Computed values

Formula & Space group & System & Theory & Remark & Result \\
\hline
alpha-quartz silica & #154 & N$_{\mathrm{O}}$–Cu$_{\mathrm{i}}$, charge +1, spin 1/2, about C1 symmetry, nucleus: Cu with 1 N at 1.82 Å and 3 O at 1.93 to 2.31 Å, part of the defect and with the most spin & HSE06 & transition-metal guests' couplings missed their lab check; much of the isotropic part may be the PAW potential's error; the orbital term is left out, and may be large & ⁶³Cu isotropic hyperfine constant 689 MHz \\
4H-silicon carbide & - & Cu$_{\mathrm{Si}}$, 4H polytype, charge 0, spin 3/2, on the hexagonal site of Si, about C3v symmetry, nucleus: Cu with 4 C at 2.01 to 2.02 Å, part of the defect and with the most spin & DD-PBE0 on HSE06 geometries & transition-metal guests' couplings missed their lab check; much of the isotropic part may be the PAW potential's error; the orbital term is left out, and may be large & ⁶³Cu isotropic hyperfine constant -131 MHz \\
rutile titanium dioxide & #136 & Cu$_{\mathrm{Ti}}$, charge 0, spin 3/2, about C1 symmetry, nucleus: Cu with 6 O at 1.96 to 1.99 Å, part of the defect and with the most spin & DD-PBE0 on HSE06 geometries & transition-metal guests' couplings missed their lab check; a lower, rearranged state exists; much of the isotropic part may be the PAW potential's error; the orbital term is left out, and may be large & ⁶³Cu isotropic hyperfine constant -173 MHz \\
wurtzite zinc oxide & #186 & Cu$_{\mathrm{Zn}}$–N$_{\mathrm{O}}$, charge 0, spin 1, about C1 symmetry, nucleus: Cu with 1 N at 1.82 Å and 3 O at 1.98 to 2.02 Å, part of the defect and with the most spin & HSE06 & transition-metal guests' couplings missed their lab check; much of the isotropic part may be the PAW potential's error; the orbital term is left out, and may be large & ⁶³Cu isotropic hyperfine constant -100 MHz \\
monoclinic zirconium dioxide & #14 & Cu$_{\mathrm{Zr}}$, charge +1, spin 1, about C1 symmetry, nucleus: Cu with 4 O at 1.80 to 1.84 Å, part of the defect, 1.84 Å from the atom with the most spin & PBEsol on HSE06 geometries & transition-metal guests' couplings missed their lab check; a lower, rearranged state exists & ⁶³Cu isotropic hyperfine constant -35.9 MHz; anisotropic part (A∥ − A$_{iso}$)/2 of the ⁶³Cu hyperfine interaction 13.0 MHz \\